Q: What does DFT (PBEsol) give for copper manganese oxide (Cu3MnO4) (Cmmm, orthorhombic)?
A: The DOS near E_F (about ±0.4 eV) is 0.656 states/eV per atom, the spin polarization around the Fermi energy is -23.71 % and the maximum atom-resolved spin moment is 2.375 Bohr magnetons.

Task: estimate the DFT (r2SCAN) result for silver tin selenide (Ag4Sn3Se8) (R-3m, rhombohedral).
Answer: DOS near E_F (about ±0.4 eV) 0.249 states/eV per atom

Q: What does DFT (LDA) give for C3 Te2 (Cmce, orthorhombic) (at 8 GPa)?
A: The DOS near E_F (about ±0.4 eV) is 0.394 states/eV per atom.

Q: What does DFT (r2SCAN) give for titanium ruthenium silicide (TiRuSi) (Pnma, orthorhombic) (uniaxial [010] strain of -1%) (remark: doubtful: the average over energy may be far from the value at the Fermi level itself, and can even change the other way)?
A: The DOS near E_F (about ±0.4 eV) is 0.463 states/eV per atom.

Task: estimate the DFT (PBEsol) result for silver aluminum gallium telluride (Ag4Al3GaTe8) (Cm, monoclinic) (uniaxial [001] strain of -4.5%).
Answer: DOS near E_F (about ±0.4 eV) 0.107 states/eV per atom, strain energy per atom 9.156 meV per atom and uniaxial stress σ (positive in tension) -2.111 GPa

Q: What does mBEEF give for Co4 Hf1 In4 Ni4 Zr3 (P-43m, cubic)?
A: The DOS near E_F (about ±0.4 eV) is 0.282 states/eV per atom, the spin polarization around the Fermi energy is 42.03 % and the maximum atom-resolved spin moment is 1.603 Bohr magnetons.

Task: estimate the DFT (r2SCAN) result for As1 Hf6 Mn1 P1 (P-6, hexagonal) (spins antiparallel between neighbouring (10-10) planes).
Answer: DOS near E_F (about ±0.4 eV) 0.605 states/eV per atom

Task: estimate the DFT (r2SCAN) result for hafnium niobium molybdenum nitride (HfNbMo2N4) (P3m1, trigonal).
Answer: DOS near E_F (about ±0.4 eV) 0.496 states/eV per atom

Q: What does hybrid DFT (HSE06) give for the Sc-Hf-Zr-Zn compound Sc2HfZr3Zn6 (I4mm, tetragonal) (+1% (001) biaxial strain)?
A: The DOS near E_F (about ±0.4 eV) is 0.495 states/eV per atom.

Task: estimate the rVV10 result for Se5 Te3 V1 Zr3 (P3m1, trigonal).
Answer: DOS near E_F (about ±0.4 eV) 0.436 states/eV per atom, spin polarization around the Fermi energy 42.25 % and maximum atom-resolved spin moment 1.472 Bohr magnetons

Q: What does vdW-DF-cx give for HfZrMoS6 (P-31m)?
A: The DOS near E_F (about ±0.4 eV) is 0.422 states/eV per atom.

Q: What does hybrid DFT (HSE06) give for La1 Mn1 N1 Si1 (P4/nmm, tetragonal) (spins antiparallel between neighbouring (001) planes)?
A: The DOS near E_F (about ±0.4 eV) is 0.362 states/eV per atom and the maximum atom-resolved spin moment is 3.015 Bohr magnetons.

Q: What does DFT (r2SCAN) give for Ge1 Mo1 Si1 Ta1 Ti2 (Pm, monoclinic) (shear strain of +2.4% between the [001] and [010] directions)?
A: The DOS near E_F (about ±0.4 eV) is 0.658 states/eV per atom, the strain energy per atom is 4.054 meV per atom and the shear stress τ is 3.369 GPa.

Task: estimate the DFT (r2SCAN) result for the Ni-Pd-In compound NiPdIn2 (Pmm2, orthorhombic) (+1% biaxial (001) strain at constant perpendicular cell length).
Answer: DOS near E_F (about ±0.4 eV) 0.405 states/eV per atom, strain energy per atom 2.986 meV per atom and half-trace of the in-plane stress tensor (compression negative) 2.783 GPa

Q: What does DFT (r2SCAN) give for C1 Ge13 (I-4m2, tetragonal)?
A: The DOS near E_F (about ±0.4 eV) is 0.075 states/eV per atom.

Q: What does HSE12s give for the V-Cu-Ni compound V12Cu3Ni (I4/mmm, tetragonal)?
A: The DOS near E_F (about ±0.4 eV) is 0.809 states/eV per atom.

Task: estimate the DFT (r2SCAN) result for Hf2 Ir3 Ru3 Sc3 Zr1 (Imm2, orthorhombic).
Answer: DOS near E_F (about ±0.4 eV) 0.284 states/eV per atom

Task: estimate the MS0 result for In5AlP4Bi2 (P3m1).
Answer: DOS near E_F (about ±0.4 eV) 0.153 states/eV per atom

Q: What does r²SCAN+D3(BJ)-ATM+SOC give for tantalum platinum silicide (TaPtSi) (Pnma, orthorhombic)?
A: The DOS near E_F (about ±0.4 eV) is 0.478 states/eV per atom.

Task: estimate the DFT (LDA) result for B4 In2 P1 Sb5 (Cm, monoclinic).
Answer: DOS near E_F (about ±0.4 eV) 0.153 states/eV per atom

Task: estimate the BEEF-vdW result for zinc vanadium manganese oxide (Zn2V3MnO8) (R-3m, rhombohedral) (-0.75% (0001) biaxial strain).
Answer: DOS near E_F (about ±0.4 eV) 0.529 states/eV per atom, spin polarization around the Fermi energy 84.14 % and maximum atom-resolved spin moment 3.851 Bohr magnetons

Task: estimate the LDA+U result for lutetium oxide (Lu3O8) (P-62m, hexagonal) (constrained to the U3O8 lattice).
Answer: DOS near E_F (about ±0.4 eV) 1.652 states/eV per atom

Q: What does hybrid DFT (HSE06) give for Sn2Si11C (Imm2)?
A: The DOS near E_F (about ±0.4 eV) is 0.063 states/eV per atom.

Task: estimate the SCAN result for the Au-Al compound Au5Al2 (C2/c, monoclinic).
Answer: DOS near E_F (about ±0.4 eV) 0.262 states/eV per atom

Q: What does rev-vdW-DF2 give for radium oxide (RaO10) (P4/mmm, tetragonal)?
A: The DOS near E_F (about ±0.4 eV) is 0.953 states/eV per atom.

Q: What does DFT (PBEsol) give for Zr3IrCo2 (P-3m1) (on the lattice of Ti3IrCo2)?
A: The DOS near E_F (about ±0.4 eV) is 0.838 states/eV per atom, the spin polarization around the Fermi energy is -0.36 % and the maximum atom-resolved spin moment is 0.523 Bohr magnetons.

Q: What does HISS give for Y5Ti3N8 (R-3m) (-0.8% uniaxial strain along [1-100])?
A: The DOS near E_F (about ±0.4 eV) is 0.211 states/eV per atom, the strain energy per atom is 0.949 meV per atom and the uniaxial stress σ (positive in tension) is -3.087 GPa.

Task: estimate the TPSS result for TaNb3Co4P4 (Pm) (at 9 GPa).
Answer: DOS near E_F (about ±0.4 eV) 0.676 states/eV per atom

Q: What does optB88-vdW give for Mo3 Se3 Sn1 Te5 (P3m1, trigonal)?
A: The DOS near E_F (about ±0.4 eV) is 0.249 states/eV per atom.

Q: What does WC give for the Co-Ag-Al compound Co2AgAl4 (R-3m, rhombohedral) (nonmagnetic calculation)?
A: The DOS near E_F (about ±0.4 eV) is 0.675 states/eV per atom.

Q: What does DFT (LDA) give for Ba4TiRuO8 (Cmmm)?
A: The DOS near E_F (about ±0.4 eV) is 0.269 states/eV per atom, the spin polarization around the Fermi energy is -83.31 % and the maximum atom-resolved spin moment is 1.253 Bohr magnetons.

Q: What does DFT (PBEsol) give for lanthanum yttrium silicide (LaY3Si4) (Pm, monoclinic) (Amm2 chemical order, 39% hetero-pairs)?
A: The DOS near E_F (about ±0.4 eV) is 0.592 states/eV per atom.